Computed values

Crystal	Space group	System	Theory	avg. NN distance r_NN [angstrom]	Film thickness (nucleus to nucleus) [angstrom]	Minimum distance between any two atoms [angstrom]
Cu4Al	R-3m	(10-11) surface, 9.0 Å film	GGA-PBEsol	2.461	7.906	2.441
AgSrAs	P6₃/mmc	(11-20)-oriented surface, 4.4 Å slab	LDA	2.700	2.205	2.521
ordered Sc₀.₅In₀.₅N	R-3m	(11-20)-oriented surface, 8.2 Å slab	GGA-PBE	2.196	6.619	2.075
TiSi	Cmmm	(010) surface, 18.8 Å film	GGA-PBE	2.641	16.86	2.641
W2MoSi6	C2/m	(100) surface, 11.8 Å film	GGA-PBE	2.573	10.35	2.533
ordered Hf₀.₅Ti₀.₅Si₂	Amm2	(010)-oriented surface, 5.4 Å slab	GGA-PBE	2.522	3.918	2.378
In3AlP4	Cm	(010) surface, 10.3 Å film	GGA-PBE	2.463	8.876	2.341
SnPdAg₂	P3m1	(11-20)-oriented surface, 9.2 Å slab	GGA-PBEsol	2.684	8.576	2.589
AlIn₂P₂Sb	Imm2	(010)-oriented surface, 8.6 Å slab	r²SCAN	2.518	6.977	2.397
FeCu	R-3m	(11-20)-oriented surface, 4.9 Å slab	GGA-PBEsol	2.378	3.543	2.357
Cu₄AgNi	Cm	(010)-oriented surface, 5.5 Å slab	GGA-PBE	2.537	4.018	2.476
HfTiVN3	Imm2	(010) surface, 4.4 Å film	GGA-PBE	2.098	2.562	2.085